Calculated properties

| formula | symmetry | system | theory | remark | surface formation energy [J/m2] |
|---|---|---|---|---|---|
| cubic Nb2VMo intermetallic | F-43m | (110) surface plane, t_film = 6.7 Å | DFT-r2SCAN | - | 2.51 |
| tetragonal La6ZnIn intermetallic | I4/mmm | (100) surface plane, t_film = 13.2 Å | DFT (LDA) | doubtful: it includes the strain energy of another functional's geometry | 0.83 |
| tetragonal beryllium phosphide (BeP2) | P4_12_12 | (001) surface plane, t_film = 12.7 Å | MS2 | doubtful: it includes the strain energy of another functional's geometry | 0.82 |
| cubic sodium molybdenum fluoride (NaMoF6) | Fm-3m | (001) surface plane, t_film = 8.4 Å | r2SCAN+rVV10 | doubtful: it includes the strain energy of another functional's geometry | 0.05 |
| tetragonal lead cadmium zinc selenide (PbCdZn2Se4) | I-4 | (100) surface plane, t_film = 12.2 Å | DFT-HSE06 | doubtful: the cells may differ in a second way, such as a distortion that only some of them made, so their differences needn't come from the stated change | 0.52 |
| tetragonal Ta6CrRu intermetallic | I4/mmm | (100) surface plane, t_film = 8.9 Å | DFT-r2SCAN | - | 2.86 |
| cubic CsBH4(001) surface | F-43m | t_film = 14.4 Å | r2SCAN+D3(BJ) | - | 0.14 |
| trigonal ZrMo2SiC4(11-20) surface | P3m1 | t_film = 8.5 Å | DFT-PBEsol | - | 2.17 |
| tetragonal La2IrPd intermetallic | P4/mmm | (110) surface plane, t_film = 5.0 Å | DFT-r2SCAN | - | 0.70 |
| triclinic Mg5Rh4Ga2 intermetallic | P-1 | (001) surface plane, t_film = 7.5 Å | DFT (LDA) | doubtful: it includes the strain energy of another functional's geometry | 1.94 |
| Ba2LaO3 | Immm | (001) surface, 11.5 Å film | rev-vdW-DF2 | doubtful: it includes the strain energy of another functional's geometry | 0.56 |
| orthorhombic cobalt nickel telluride (CoNi2Te2) | Ibam | (110) surface plane, t_film = 10.3 Å | DFT (LDA) | doubtful: it includes the strain energy of another functional's geometry | 1.29 |